layered perovskite K₂SrTa₂O₇, -3% uniaxial strain along [110] by HSE -> electron band mass 0.44 m_0
Y4Pt3Ga (Pmm2), +1% biaxial strain in the (001) plane by PET-OMAD-S (machine-learned potential) -> average volume per atom 22.0 Å³/atom
distrontium iridium tetroxide (P4/mmm), -3% biaxial strain in the (100) plane by GGA-PBEsol -> net spin moment 0.00 μ_B/atom; vs experiment: unstrained Sr2IrO4 (I41/acd): saturation moment per atom 0.0071 μB (polycrystal, 5 K, weak ferromagnet, value at 70 kOe, magnetometry)
Ca2Si3O8 (C2/m) by r²SCAN -> average volume per atom 10.4 Å³/atom